DFT results

crystal  symmetry  case  theory  remark  result
gallium vanadate (GaVO4)  Cmcm  (011) facet, terminated by 3 O, with O beneath  r²SCAN  -  filled surface-state position with respect to the VB maximum 0.53 eV; average surface stress (f_xx + f_yy)/2 (positive in tension) 0.4 N/m
Mg2Ge2As3P  C2  (100) surface, ending in half a plane of As over MgGe  r²SCAN  -  filled surface-state position with respect to the VB maximum 0.20 eV; depth of empty surface states below the conduction band minimum 0.58 eV; average surface stress (f_xx + f_yy)/2 (positive in tension) 1.1 N/m
Mg4P6N12Se  I-43m  (100) surface, ending in half a plane of P over 2 Mg  r²SCAN  -  filled surface-state position with respect to the VB maximum 1.35 eV; depth of empty surface states below the conduction band minimum 2.99 eV; average surface stress (f_xx + f_yy)/2 (positive in tension) 3.0 N/m
BaYAgSe2S  Cmcm  (011) facet, Ag-terminated, with Se beneath  r2SCAN+rVV10  -  filled surface-state position with respect to the VB maximum 0.29 eV; average surface stress (f_xx + f_yy)/2 (positive in tension) 0.7 N/m
Rb2HgO2  I4/mmm  (101) facet, Rb-terminated, with O beneath  r²SCAN  -  filled surface-state position with respect to the VB maximum 0.15 eV; average surface stress (f_xx + f_yy)/2 (positive in tension) 0.1 N/m
calcium acid pyrophosphate (CaH2P2O7)  C2/c  (112) facet, H-terminated, with O, O, O and H beneath  r²SCAN  -  filled surface-state position with respect to the VB maximum 0.39 eV; depth of empty surface states below the conduction band minimum 0.15 eV; average surface stress (f_xx + f_yy)/2 (positive in tension) 0.3 N/m
LiIO3  Pna21  (110) surface, ending in O over I and O  r²SCAN  -  filled surface-state position with respect to the VB maximum 0.18 eV; depth of empty surface states below the conduction band minimum 0.15 eV; average surface stress (f_xx + f_yy)/2 (positive in tension) 0.4 N/m
C8H10K4O13  C2  (001) surface, ending in H over KO2  r2SCAN+rVV10  -  filled surface-state position with respect to the VB maximum 0.18 eV; average surface stress (f_xx + f_yy)/2 (positive in tension) -0.1 N/m
rubidium hexafluorohafnate (Rb2HfF6)  P-3m1  (01-11) facet, terminated by 2 F, with F beneath  r²SCAN  -  filled surface-state position with respect to the VB maximum 0.23 eV; average surface stress (f_xx + f_yy)/2 (positive in tension) 0.3 N/m
Co-åkermanite (Ca2CoSi2O7)  -  (110) facet, terminated by a half layer of Co, with 2 O beneath  r2SCAN+U  -  filled surface-state position with respect to the VB maximum 0.17 eV; depth of empty surface states below the conduction band minimum 0.61 eV; average surface stress (f_xx + f_yy)/2 (positive in tension) 1.0 N/m
CuCoO3  R-3  (01-12) facet, terminated by 2 O, with CuCo beneath  r2SCAN+U  -  filled surface-state position with respect to the VB maximum 0.18 eV; depth of empty surface states below the conduction band minimum 0.54 eV; average surface stress (f_xx + f_yy)/2 (positive in tension) 3.6 N/m
gallium niobate (GaNbO4)  C2/m  (100) facet, O-terminated, with Nb beneath  r²SCAN  -  filled surface-state position with respect to the VB maximum 0.58 eV; average surface stress (f_xx + f_yy)/2 (positive in tension) -0.5 N/m
Ba4B2ON4  Cmce  (001) facet, Ba-terminated, with 2 N beneath  r²SCAN  -  filled surface-state position with respect to the VB maximum 0.23 eV; depth of empty surface states below the conduction band minimum 0.49 eV; average surface stress (f_xx + f_yy)/2 (positive in tension) -0.7 N/m
Zn3Ta2O8  C2/c  (11-1) facet, terminated by 2 O, with Zn and ZnTaO beneath  r²SCAN  -  filled surface-state position with respect to the VB maximum 0.18 eV; depth of empty surface states below the conduction band minimum 0.12 eV; average surface stress (f_xx + f_yy)/2 (positive in tension) 0.0 N/m
MgF2  Pa-3  (100) surface, ending in F over Mg  r²SCAN  -  filled surface-state position with respect to the VB maximum 1.20 eV; depth of empty surface states below the conduction band minimum 0.16 eV; average surface stress (f_xx + f_yy)/2 (positive in tension) 0.3 N/m
C2AS (Ca2Al2SiO7)  P21  (001) facet, O-terminated, with CaSiO beneath  r²SCAN  -  filled surface-state position with respect to the VB maximum 1.02 eV; depth of empty surface states below the conduction band minimum 0.33 eV; average surface stress (f_xx + f_yy)/2 (positive in tension) 0.7 N/m
potassium holmium double tungstate (KHoW2O8)  C2/c  (001) facet, O-terminated, with O and O beneath  r²SCAN  4f levels left out  filled surface-state position with respect to the VB maximum 0.44 eV; average surface stress (f_xx + f_yy)/2 (positive in tension) 1.5 N/m
BaCoF5  P212121  (100) facet, F-terminated, with F (out of CoF), Ba, Co (out of CoF) and F beneath  r2SCAN+U  -  filled surface-state position with respect to the VB maximum 0.48 eV; average surface stress (f_xx + f_yy)/2 (positive in tension) 0.1 N/m
Bi2CoO3(SO4)  Pbcm  (010) surface, ending in half a plane of O over Co  r2SCAN+U+rVV10  -  filled surface-state position with respect to the VB maximum 0.19 eV; average surface stress (f_xx + f_yy)/2 (positive in tension) -0.5 N/m
yttrium(III) selenide (Y2Se3)  Fddd  (010) facet, Y2Se3-terminated, with Y2Se3 beneath  r2SCAN+rVV10  -  filled surface-state position with respect to the VB maximum 0.14 eV; average surface stress (f_xx + f_yy)/2 (positive in tension) 0.7 N/m
cesium cobaltinitrite (Cs3Co(NO2)6)  Fm-3  (111) facet, terminated by a half layer of Cs, with 3 O beneath  r2SCAN+U  -  filled surface-state position with respect to the VB maximum 0.17 eV; average surface stress (f_xx + f_yy)/2 (positive in tension) 0.1 N/m
C10H20CaN2O8S2  P-1  (100) facet, O-terminated, with H (out of OH), a half layer of H, S, C, H, O (out of OH), 2 H, O, C and H beneath  r2SCAN+rVV10  -  filled surface-state position with respect to the VB maximum 0.89 eV; average surface stress (f_xx + f_yy)/2 (positive in tension) 0.2 N/m
Ba6Mg7F26  Immm  (123) facet, F-terminated, with 2 F, F, 2 F, MgF5, Mg and Ba3Mg2F2 beneath  r²SCAN  -  filled surface-state position with respect to the VB maximum 0.32 eV; depth of empty surface states below the conduction band minimum 0.66 eV; average surface stress (f_xx + f_yy)/2 (positive in tension) 0.7 N/m
lanthanum sulfate (La2(SO4)3)  C2/c  (20-1) facet, terminated by a half layer of O, with O, La, O, O, S, O, SO2, O, S, O, O, La, O, 2 O and O beneath  r²SCAN  -  filled surface-state position with respect to the VB maximum 0.79 eV; average surface stress (f_xx + f_yy)/2 (positive in tension) 0.7 N/m